[PBEsol] tetragonal Hf1 O6 Sr2 Ti1 in I4/m, (100) surface plane, 5.6 Å film: CBM depth below vacuum = 1.78 eV
[PBE+D3(BJ)] trigonal Se2 Te4 Ti3 in P3m1, substitutional chlorine impurity at the selenium site (site 1 of 2), 1 in 8: substitutional energy = -0.47 eV